First-principles data

When the gas-phase ionizing electron–TeO2Br2 collision yielding Br + TeO2Br⁺ + 2e with the ion in a rearranged structure is calculated with B2GP-PLYP-D3(BJ)//ωB97X-D3(BJ) (remark: not checked against measurements), the minimum energy thermochemically required for the reaction at 0 K is 11.24 eV. We ran CCSD(T)//ωB97X-D3(BJ) on the gas-phase dissociative ionization e⁻ + SnMe2(vinyl) → SnMe(vinyl)⁺ + CH3 + 2 e⁻ (remark: not checked against measurements) and found that its minimum energy thermochemically required for the reaction at 0 K is 9.37 eV.